{"formula": "amorphous InGaZnO4 of low density (5.24 g/cm³)", "case": "Zn atom (neighbours O at 1.87, 1.90 and 1.92 Å; nearest metal Ga at 3.15 Å; 2.96 Å from the defect) at an O vacancy (charge +2; the missing O was bonded to 1 In and 2 Zn; nearest metals Zn at 2.2 Å, In at 2.4 Å, Zn at 3.0 Å, Ga at 3.1 Å and Ga at 3.2 Å)", "xc": "HSE06 on r2SCAN geometries", "remark": "such values missed their lab check; a learned potential made the glass", "zinc-67 quadrupolar coupling C_Q [MHz]": 53.5, "η_Q": 0.17}